PBEsol on r2SCAN+rVV10 geometries gives BaZrO$_{3}$ perovskite (2 Na_Ba + 1 O vacancy per 8 f.u.) (lowest-total-energy arrangement found, relaxed lattice and positions, Pmm2, c ≥ b ≥ a in pseudocubic axes) (remark: not checked against measurements) a mean Born effective charge Z*$_{aa}$ of Ba of 2.56 e, a mean Ba BEC along b of 2.68 e, an avg. Ba Born effective charge (BEC, cc component) of 2.74 e, a mean Born effective charge Z*$_{aa}$ of Na of 1.26 e, a mean Na BEC along b of 1.11 e and an avg. Na Born effective charge (BEC, cc component) of 1.25 e. PBEsol on r2SCAN+rVV10 geometries predicts that perovskite-type BaTiO$_{3}$ in which lead replaces 4 of the barium atoms in 8 formula units (one quasirandom cell at its zero-stress lattice parameters, P42mc space group, pseudocubic axes ordered a ≤ b ≤ c) (remark: not checked against measurements) has a mean Born effective charge Z*$_{aa}$ of Ba of 2.85 e, a mean Ba BEC along b of 2.85 e, an avg. Ba Born effective charge (BEC, cc component) of 2.92 e, a mean Born effective charge Z*$_{aa}$ of Pb of 3.57 e, a mean Pb BEC along b of 3.57 e and an avg. Pb Born effective charge (BEC, cc component) of 3.55 e.